Q: What does DFT (r2SCAN) give for a-Al–Si–Ti–Ba–O (16.6 at.% Al, 12.9 at.% Si, 4.8 at.% Ti, 2.6 at.% Ba and 63 at.% O) (remark: a learned potential made the glass)?
A: The static dielectric constant is 7.79.

Task: estimate the DFT (r2SCAN) result for a-Si–Al–O–N (35.4 at.% Si, 3.1 at.% Al, 33.8 at.% O and 27.7 at.% N) (remark: a learned potential made the glass).
Answer: static dielectric constant 6.20

Task: estimate the DFT (r2SCAN) result for a-Hf–Zr–O–N (21.2 at.% Hf, 13 at.% Zr, 60.5 at.% O and 5.3 at.% N) (remark: a learned potential made the glass).
Answer: static dielectric constant 21.7

Q: What does DFT (r2SCAN) give for a-GeAsSeS (atomic ratio Ge:As:Se:S = 18:12:45:25) (remark: a learned potential made the glass)?
A: The static dielectric constant is 7.56.

Task: estimate the DFT (r2SCAN) result for a-GeSbSe (atomic ratio Ge:Sb:Se = 44:20:36) (remark: a learned potential made the glass).
Answer: static dielectric constant 22.2

Q: What does DFT (r2SCAN) give for amorphous Ge28S43Te22Se7 (remark: a learned potential made the glass)?
A: The static dielectric constant is 9.07.

Task: estimate the DFT (r2SCAN) result for a-In–Sn–Ga–O (14.5 at.% In, 14.1 at.% Sn, 8.6 at.% Ga and 62.8 at.% O) (remark: a learned potential made the glass).
Answer: static dielectric constant 15.2

Task: estimate the DFT (r2SCAN) result for a-AsSeS (atomic ratio As:Se:S = 31:28:41) (remark: a learned potential made the glass).
Answer: static dielectric constant 9.19

Q: What does DFT (r2SCAN) give for a-Si–Mg–B–O (15.5 at.% Si, 13.9 at.% Mg, 10.3 at.% B and 60.3 at.% O) (remark: a learned potential made the glass)?
A: The static dielectric constant is 5.72.

Q: What does DFT (r2SCAN) give for amorphous In46Zn32Sn22 oxide (remark: a learned potential made the glass)?
A: The static dielectric constant is 15.6.

Task: estimate the DFT (r2SCAN) result for a-In–Sn–Mg–O (17.5 at.% In, 11.9 at.% Sn, 10.3 at.% Mg and 60.3 at.% O) (remark: a learned potential made the glass).
Answer: static dielectric constant 14.2

Q: What does DFT (r2SCAN) give for a-SiC$_{0.278}$N$_{0.574}$ (density 2.552 g/cm³) (remark: a learned potential made the glass)?
A: The static dielectric constant is 12.3.

Q: What does DFT (r2SCAN) give for amorphous Al67Ta33 oxide (remark: a learned potential made the glass)?
A: The static dielectric constant is 10.5.

Q: What does DFT (r2SCAN) give for a-Si–Al–P–O (18.1 at.% Si, 12.9 at.% Al, 3.8 at.% P and 65.2 at.% O) (remark: a learned potential made the glass)?
A: The static dielectric constant is 5.11.

Task: estimate the DFT (r2SCAN) result for a-In–Si–Zn–O (26.3 at.% In, 8.3 at.% Si, 4.7 at.% Zn and 60.7 at.% O) (remark: a learned potential made the glass).
Answer: static dielectric constant 13.1

Q: What does DFT (r2SCAN) give for a-Zr–Y–Hf–O–N (25.4 at.% Zr, 7.9 at.% Y, 6.3 at.% Hf, 30.2 at.% O and 30.2 at.% N) (remark: a learned potential made the glass)?
A: The static dielectric constant is 25.5.